Calculated properties

We ran PBE+D3(BJ) on a neutral gallium-on-tellurium antisite (next to 1 Ga and 2 V) in GaVTe4 (P2/m) (24-atom cell) and found that its density of states within about 0.4 eV of the Fermi level is 0.571 states/eV per atom, its spin polarisation near the Fermi level is -1.03 %, its net spin moment of the cell is 1.208 μB and its largest spin moment on one atom is 1.511 μB. We ran DFT (PBEsol) on Li2Pd4ZnSn (R-3m) and found that its density of states within about 0.4 eV of the Fermi level is 0.367 states/eV per atom. We ran PBE+D3(BJ) on a neutral platinum vacancy defect (site 2 of 3) in Pt3TeSe5 (P3m1) (36-atom cell) and found that its density of states within about 0.4 eV of the Fermi level is 0.330 states/eV per atom. We ran r2SCAN+D3(BJ) on LiRuIn2 (Fm-3m) and found that its density of states within about 0.4 eV of the Fermi level is 0.443 states/eV per atom.